Calculated properties

bare β-Ga₂O₃ (010) surface, surface Ga atom (bonded to 3 O, and to N of the adsorbate; level with the adsorbate-free surface's top heavy atom; one of 2 alike) beside the adsorbed product of the step Hf(NMe2)4 → Hf(NMe2)3* + NMe2*, adsorbed at an areal density of 0.73/nm² by r2SCAN ΔSCF on r2SCAN+rVV10 geometries (remark: its lab check passed, but had no case like this; the surface is metastable, as it has a lower form; the product may have lower forms) → Ga 2p3/2 binding energy shift relative to the substrate peak -0.35 eV, Ga 2p3/2 core-level shift excluding final-state screening, relative to the same line of the substrate -0.22 eV, ΔBE_final(Ga 2p3/2) vs. substrate peak -0.13 eV
hydroxylated (0001) slab of wurtzite ZnO (bridging OH: 5.6 nm⁻²), Ga atom (in C2H7GaNO; bonded to O and N, and to 2 O of the surface) of the adsorbed product of the step O-Ga(NMe2)2* + H2O → O-Ga(NMe2)(OH)* + HNMe2 (earlier: Ga(NMe2)3 monomer binds at O-H and loses NMe2 as HNMe2), adsorbed at an areal density of 0.92/nm² by HSE06 ΔSCF on r2SCAN+rVV10 geometries (remark: not checked against measurements; the slab has an unscreened polarization field; the product may have lower forms) → core-level Ga 2p3/2 binding-energy shift (relative to Ga bonded to 3 N in gaseous Ga(NMe2)3) -2.79 eV
pristine GaN (101̄0) facet, surface Ga atom (bonded to 3 N, and to N of the adsorbate; level with the adsorbate-free surface's top heavy atom) beside intact adsorbed SiMe3(NMe2), adsorbed at an areal density of 1.01/nm² by PBEsol ΔSCF on r2SCAN+rVV10 geometries (remark: its lab check passed, but had no case like this; at best metastable, as a reacted form is lower) → Ga 2p3/2 binding energy shift relative to the substrate peak 0.23 eV
pristine GaAs (110) facet, surface Ga atom (bonded to 3 As, and to N of the adsorbate; 0.3 Å below the adsorbate-free surface's top heavy atom; one of 2 alike) beside intact adsorbed Ti(NMe2)4, adsorbed at an areal density of 0.74/nm² by r2SCAN ΔSCF on r2SCAN+rVV10 geometries (remark: its lab check passed, but had no case like this) → Ga 2p3/2 binding energy shift relative to the substrate peak -0.07 eV, Ga 2p3/2 core-level shift excluding final-state screening, relative to the same line of the substrate -0.30 eV, ΔBE_final(Ga 2p3/2) vs. substrate peak 0.23 eV